Computed values

When the recoil ejection of GeF from the surface of surface formed when 9.4 F atoms per nm² are added to clean Ge(100) with p(2×2) dimer buckling (kick along the outward normal to the group GeF as a whole, which has 2 Ge-Ge and 2 Ge-F bonds to the surface and whose Ge lies 1.73 Å below the highest atom, 1.28 nm² cell at 0 K) is calculated with r2SCAN molecular dynamics (remark: this method missed its lab check on differences between elements' cohesive energies; the threshold for a recoil of one of its atoms alone could be quite different), the threshold recoil energy is 5.72 eV and the ratio of the threshold recoil energy to the frozen-atom removal energy is 1.10. We ran r2SCAN molecular dynamics on the recoil ejection of AlO from the surface of initially clean Al(110) surface with O at a coverage of 4.4 × 10¹⁴ cm⁻² (kick along the outward normal to the group AlO as a whole with ligands that it shared with its neighbours, which has 1 Al-Al, 3 Al-O and 1 O-Al bonds to the surface and whose Al lies 0.94 Å below the highest atom, 0.90 nm² cell at 0 K) (remark: this method missed its lab check on differences between elements' cohesive energies; the threshold for a recoil of one of its atoms alone could be quite different) and found that its threshold recoil energy (at which the Al leaves as Al2O) is 11.7 eV.